{"formula": "HoFeB", "sg": "P4/nmm", "xc": "r2SCAN+rVV10", "remark": "4f moments left out; the magnetic order is undecided", "largest local moment [μB]": 1.78, "μ_0M_s [T]": 0.42, "absolute spin polarisation at the Fermi level [%]": 32, "lowest energy among non-FM spin configurations, referenced to FM [meV per magnetic atom]": -1}
{"formula": "Ti₂TaCo", "sg": "No. 225", "xc": "r2SCAN+rVV10", "largest local moment [μB]": 1.39, "μ_0M_s [T]": 0.35, "absolute spin polarisation at the Fermi level [%]": 39, "lowest energy among non-FM spin configurations, referenced to FM [meV per magnetic atom]": 36}
{"formula": "CuMn₂S₄", "sg": "No. 227", "xc": "DFT-r2SCAN", "largest local moment [μB]": 3.54, "μ_0M_s [T]": 0.67, "absolute spin polarisation at the Fermi level [%]": 100, "lowest energy among non-FM spin configurations, referenced to FM [meV per magnetic atom]": 30}
{"formula": "MnFeGa", "sg": "No. 194", "xc": "DFT-r2SCAN", "largest local moment [μB]": 3.49, "μ_0M_s [T]": 1.75, "absolute spin polarisation at the Fermi level [%]": 70, "lowest energy among non-FM spin configurations, referenced to FM [meV per magnetic atom]": 29}